First-principles data

- MgSO4·H2O (space group C2/c), interstitial O, in the growth that favours it most: r2SCAN with HSE06 band edges formation energy ΔEf with the Fermi level at the center of the bandgap 3.01 eV
- (010)-oriented Ba2CoO7Si2 surface (space group C2/c), top layer 2 Ba, then 2 O, from the bulk band edges: HSE06 hybrid DFT E_vac − E_VBM 3.47 eV